Computed values

- TaCl<sub>5</sub> on GaN(0001), top Ga atoms three-quarters OH-terminated and one-quarter H<sub>2</sub>O-terminated, intact molecule, surface coverage 0.95 nm^-2: r²SCAN+rVV10 in VASP (remark: not checked against measurements; the slab has an unscreened polarization field; the surface is metastable, as it has a lower form; a bond of the surface opens) adsorption energy (negative if bound) -1.94 eV
- Zn-substituted wurtzite MgO (2 Zn replacing Mg, 16 formula units), one special quasirandom structure, stress-free, space group P2/m: r²SCAN+rVV10 (remark: not checked against measurements; the wurtzite cell's phonons weren't tested) shortest lattice constant 3.469 Å, middle lattice constant 3.470 Å, longest lattice constant 4.191 Å, volume per formula unit 21.85 Å³, largest displacement from an ideal site 0.48 Å